First-principles data

| crystal | symmetry | system | theory | remark | result | measured |
|---|---|---|---|---|---|---|
| AlB2-type magnesium diboride | P6/mmm | under +3% shear between [1-100] and [11-20] | r2SCAN meta-GGA | - | mean density of states in a window of roughly ±0.2 eV centred on E_F 0.217 states/eV per atom; average Fermi velocity 8.728 10⁵ m/s; total energy per atom referenced to zero strain 5.178 meV per atom; tangential stress 5.766 GPa | - |
| CaRuRhP2 | I-4m2 | fixed SrRuRhP2 cell | LAK | - | mean density of states in a window of roughly ±0.2 eV centred on E_F 0.305 states/eV per atom | - |
| WSiC2 | Pmc2_1 | fixed TiSiC2 cell | vdW-DF3-opt2 | - | mean density of states in a window of roughly ±0.2 eV centred on E_F 0.340 states/eV per atom | - |
| Ca2CuAl3 | R-3m | - | r2SCAN meta-GGA | - | mean density of states in a window of roughly ±0.2 eV centred on E_F 0.451 states/eV per atom; intraband plasma frequency ω_p (isotropic average) 4.930 eV; in-plane Drude plasma frequency 5.118 eV; c-axis unscreened plasma energy 4.532 eV; bulk resistivity × MFP, directional mean 14.34 10⁻¹⁶ Ω m²; in-plane ρ_0 × λ (⊥ c) 13.60 10⁻¹⁶ Ω m² | - |
| Hf2GaN | R3m | P = 2.5 GPa | OFR2 | - | mean density of states in a window of roughly ±0.2 eV centred on E_F 0.329 states/eV per atom; average Fermi velocity 5.367 10⁵ m/s | - |
| TiWInC | P-6m2 | - | HSE06 hybrid DFT | - | mean density of states in a window of roughly ±0.2 eV centred on E_F 0.366 states/eV per atom | - |
| NiZnGaAl | F-43m | - | r²SCAN+rVV10 | - | mean density of states in a window of roughly ±0.2 eV centred on E_F 0.420 states/eV per atom; average Fermi velocity 6.900 10⁵ m/s | - |
| LaScGa2 | P4/mmm | uniaxial strain ε = -1% along [001] | r2SCAN meta-GGA | - | mean density of states in a window of roughly ±0.2 eV centred on E_F 0.564 states/eV per atom; average Fermi velocity 4.100 10⁵ m/s; total energy per atom referenced to zero strain 0.744 meV per atom; stress along the uniaxial loading direction (positive for tension) -0.906 GPa | - |
| AgIn2NiBiSb | C2 | - | GAM | - | mean density of states in a window of roughly ±0.2 eV centred on E_F 0.525 states/eV per atom | - |
| epsilon-tetramanganese nitride | - | uniaxial strain ε = +1% along [001] | r²SCAN+rVV10 | - | mean density of states in a window of roughly ±0.2 eV centred on E_F 0.850 states/eV per atom; spin polarisation in the vicinity of the Fermi level -63.56 %; largest local spin magnetic moment μ_spin 3.892 Bohr magnetons; total energy per atom referenced to zero strain 0.431 meV per atom; stress along the uniaxial loading direction (positive for tension) 1.114 GPa | unstrained Mn4N (ε, Pm-3m): ordered moment = 3.53 μB (for Mn, 300 K, corner site Mn I (0,0,0), neutron diffraction) |
| Hf2IrAl3 | R-3m | - | OFR2 | - | mean density of states in a window of roughly ±0.2 eV centred on E_F 0.576 states/eV per atom | - |
| CaScGe2 | Amm2 | fixed YScGe2 cell | TPSS | - | mean density of states in a window of roughly ±0.2 eV centred on E_F 0.605 states/eV per atom; average Fermi velocity 3.673 10⁵ m/s | - |
| TiIr7 | Fm-3m | +1% (001) biaxial strain | r²SCAN+SOC | - | mean density of states in a window of roughly ±0.2 eV centred on E_F 0.636 states/eV per atom; total energy per atom referenced to zero strain 5.334 meV per atom; half-trace of the in-plane stress tensor (compression negative) 5.899 GPa | - |
| TaWRu4Pt2 | C2/m | - | DFT (PBEsol) | - | mean density of states in a window of roughly ±0.2 eV centred on E_F 0.716 states/eV per atom; arithmetic mean of the Voigt and Reuss shear moduli 184.3 GPa; VRH Young's modulus 464.5 GPa; polycrystalline Poisson's ratio ν (Hill average) 0.260; polycrystalline longitudinal sound velocity 5.830 km/s; polycrystalline shear wave velocity 3.318 km/s | - |
| PtIr2Cu3 | P-6m2 | +2.25% (0001) biaxial strain | optB88-vdW | - | mean density of states in a window of roughly ±0.2 eV centred on E_F 1.218 states/eV per atom; half-trace of the in-plane stress tensor (compression negative) 8.825 GPa | - |
| DyRuSi3 | I4mm | - | DFT (PBEsol) | doubtful: the cells may be in different spin or electronic states, so their differences needn't come from the stated change | mean density of states in a window of roughly ±0.2 eV centred on E_F 1.688 states/eV per atom; spin polarisation in the vicinity of the Fermi level -77.42 % | - |
| FrPdSe2 | Cmcm | - | TASK | - | mean density of states in a window of roughly ±0.2 eV centred on E_F 0.791 states/eV per atom | - |
| B2 ruthenium monosilicide | - | - | DFT-LDA | - | mean density of states in a window of roughly ±0.2 eV centred on E_F 0.131 states/eV per atom | - |
| LuTiSi | P4/nmm | - | r2SCAN meta-GGA | - | mean density of states in a window of roughly ±0.2 eV centred on E_F 0.805 states/eV per atom; intraband plasma frequency ω_p (isotropic average) 2.727 eV; in-plane Drude plasma frequency 3.003 eV; c-axis unscreened plasma energy 2.069 eV; bulk resistivity × MFP, directional mean 19.98 10⁻¹⁶ Ω m²; in-plane ρ_0 × λ (⊥ c) 16.55 10⁻¹⁶ Ω m² | - |
| NbW3 | P4/mmm | - | DFT (PBEsol) | - | mean density of states in a window of roughly ±0.2 eV centred on E_F 0.400 states/eV per atom; average Fermi velocity 7.915 10⁵ m/s; arithmetic mean of the Voigt and Reuss shear moduli 127.6 GPa; VRH Young's modulus 333.1 GPa; C11 484.9 GPa; C12 186.8 GPa | - |
| HgSbP | Cm | - | HSE12s | - | mean density of states in a window of roughly ±0.2 eV centred on E_F 0.062 states/eV per atom | - |
| SrPtSb | P-6m2 | - | TM | - | mean density of states in a window of roughly ±0.2 eV centred on E_F 0.474 states/eV per atom; average Fermi velocity 6.313 10⁵ m/s | - |
| BaCuAlSi2 | I-4m2 | uniaxial strain ε = +0.8% along [001] | SG4 | - | mean density of states in a window of roughly ±0.2 eV centred on E_F 0.250 states/eV per atom; total energy per atom referenced to zero strain 0.424 meV per atom; stress along the uniaxial loading direction (positive for tension) 0.797 GPa | - |
| InAuNiSn | P3m1 | +0.75% (11-20) biaxial strain | r²SCAN+rVV10 | - | mean density of states in a window of roughly ±0.2 eV centred on E_F 0.489 states/eV per atom; average Fermi velocity 7.815 10⁵ m/s; half-trace of the in-plane stress tensor (compression negative) 0.954 GPa | - |